| Crystal | Symmetry | Case | Method | Remark | Result |
|---|---|---|---|---|---|
| monoclinic Cu2PbGeS2Se2 | C2 | - | DFT (r2SCAN) | - | formation energy -0.38 eV/atom |
| cubic Ba-Ni compound Ba4Ni | Pm-3m | - | HISS | - | lowest optical phonon at the zone centre (negative if imaginary) 49.46 cm⁻¹ |
| tetragonal K2GeBr4 | I4/mmm | - | DFT (r2SCAN) | - | elastic constant C13 9.02 GPa; elastic constant C33 36.21 GPa; elastic constant C44 5.02 GPa; Poisson's ratio (Hill average) 0.307; longitudinal speed of sound in a polycrystal 3.080 km/s; transverse speed of sound in a polycrystal 1.625 km/s |
| cubic magnesium manganese fluoride (MgMnF6) | Fm-3m | spins up-down-up-down | optPBE-vdW | - | largest spin moment on one atom 2.633 μB; energy relative to the parallel start -4.178 meV per Mn atom |
| monoclinic magnesium tin lead selenide (MgSn3PbSe5) | Cm | -0.5% uniaxial strain along [001] | PET-MAD-S 1.6 (machine-learned potential) | - | volume 26.7 Å³/atom |
| trigonal tin platinum telluride (Sn2PtTe6) | P-3m1 | - | r2SCAN+rVV10 | - | calculated band gap 0.00 eV |
| monoclinic Li2SrGeS3Se | Cm | - | PET-OMat-S (machine-learned potential) | - | bulk modulus 39 GPa |
| tetragonal Ni-Mg compound Ni8Mg | I4/mmm | - | DFT (r2SCAN) | - | magnetic moment 0.53 μB/atom |
| cubic Ti-Mn-Co compound TiMnCo4 | F-43m | +3% biaxial strain in the (001) plane, other dimensions held | DFT (r2SCAN) | doubtful | density of states within about 0.2 eV of the Fermi level 0.972 states/eV per atom; spin polarisation near the Fermi level -54.20 %; largest spin moment on one atom 3.633 μB |
| Sn3Si5C8 | P3m1 | - | hybrid DFT (HSE06) | - | density of states within about 0.4 eV of the Fermi level 0.146 states/eV per atom |
| orthorhombic iron platinum nickel silicide (FePtNi2Si5) | Imm2 | - | SevenNet-l3i5 (machine-learned potential) | - | formation energy -0.38 eV/atom |
| orthorhombic CSe | Pnma | at 0.5 GPa | HSE06+D3 | - | lattice constant a 8.191 Å; lattice constant b 6.729 Å; lattice constant c 4.213 Å; density 2.602 g/cm³; mean distance to the nearest neighbour 1.659 Å; mean distance from the Se site to its first shell of neighbours 1.659 Å |